{"compound": "clean Si(001)-2×1, calculated in a cell of four dimers", "system": "reaction SiHCl3(g) → SiHCl2* + Cl* (dissociative adsorption; the two halves go to the two atoms of one dimer) at whichever two nearby dimer atoms give the lowest path (bare Si and bare Si), 1.18 nm² cell", "method": "transition-state theory on r²SCAN+rVV10", "remark": "this method missed its lab check on barriers", "lg(r/s⁻¹) per free surface site, gas → TS, 1 Torr, 400 °C": 2.4, "lg(r/s⁻¹) per free surface site, gas → TS, 1 Torr, 600 °C": 2.2, "lg(r/s⁻¹) per free surface site, gas → TS, 1 Torr, 800 °C": 2.0, "lg(r/s⁻¹) per free surface site, gas → TS, 1 Torr, 1000 °C": 2.0, "log10[k(400 °C)/s⁻¹], starting from the adsorbed state": 10.8, "log10[k(600 °C)/s⁻¹], starting from the adsorbed state": 11.0}
{"compound": "α-cristobalite SiO2(101) surface with 4.9 single silanols/nm²", "system": "etch step (*O)3SiCl + Cl2(g) → (*O)2SiCl2 + *OCl (Cl2 breaking the Si-O back bond), A_cell = 1.63 nm²", "method": "transition-state theory on RPBE//r²SCAN+rVV10", "remark": "r2SCAN+rVV10 missed its lab check on barriers; a lower path may exist", "common logarithm of the rate in s⁻¹ per empty site for crossing the barrier from the gas at 1 Torr and 25 °C": -52.5, "common logarithm of the rate in s⁻¹ per empty site for crossing the barrier from the gas at 1 Torr and 250 °C": -29.2, "common logarithm of the rate in s⁻¹ per empty site for crossing the barrier from the gas at 1 Torr and 600 °C": -16.7}